With HSE06, we obtain for substitutional nitrogen (N_O) with additional fluorine near the a-HfO2/a-In2O3 heterointerface (0.6 Å into the amorphous In2O3 from interface 1) (remark: one site in one model; one charge is only metastable; the glass itself may hold the carrier; its depth differs with its charge; this method missed its lab check) an E(-1/-2) − EV, with EV of amorphous In2O3 of 2.42 eV.